crystal; case; theory; remark; work function of the uncoated surface [eV]
bare Co(0001) surface; ordered monolayer of the carboxylic acid C5H10O2 (R-COOH → RCOO* + ½ H2, R = butyl), 4.76 molecules per square nanometre, with 1 in the computational cell; optB88-vdW on rev-vdW-DF2 geometries; "not checked against measurements; noisy by about 0.05 eV"; 5.24
bare Ir(111); ordered monolayer of the thiol C8H18S (R-SH → RS* + ½ H2, R = octyl), 3.93 molecules per nm², 1 per cell; rev-vdW-DF2; not checked against measurements; 5.78
bare Mo(110) surface; ordered monolayer of the carboxylic acid C13H10O2 (R-COOH → RCOO* + ½ H2, R = biphenyl-4-yl), 3.58 molecules per square nanometre, with 1 in the computational cell; rev-vdW-DF2; not checked against measurements; 4.86
bare Cu(111) surface; ordered monolayer of the sulfonic acid C6H6O3S (R-SO3H → RSO3* + ½ H2, R = phenyl), 5.21 molecules per square nanometre, with 2 in the computational cell; optB88-vdW on rev-vdW-DF2 geometries; "not checked against measurements; noisy by about 0.05 eV"; 5.08
bare (100) surface of TiN; ordered monolayer of the alkyne C10H18 (R-C≡CH → RCC* + ½ H2, R = octyl), 3.2 molecules per square nanometre, with 2 in the computational cell; optB88-vdW on rev-vdW-DF2 geometries; "not checked against measurements; noisy by about 0.05 eV"; 3.19
bare Au(111); ordered monolayer of the thiol C4H10S (R-SH → RS* + ½ H2, R = butyl), 5.49 molecules per nm², 2 per cell; BEEF-vdW on rev-vdW-DF2 geometries; "not checked against measurements; without the herringbone reconstruction"; 5.37
bare W(110) surface; ordered monolayer of the thiol C6H6S (R-SH → RS* + ½ H2, R = phenyl), 4.72 molecules per square nanometre, with 2 in the computational cell; optB88-vdW on rev-vdW-DF2 geometries; "not checked against measurements; noisy by about 0.05 eV"; 5.06
bare Ru(0001) surface; ordered monolayer of the alkyne C8H6 (R-C≡CH → RCC* + ½ H2, R = phenyl), 3.97 molecules per square nanometre, with 2 in the computational cell; optB88-vdW on rev-vdW-DF2 geometries; "not checked against measurements; noisy by about 0.05 eV"; 5.32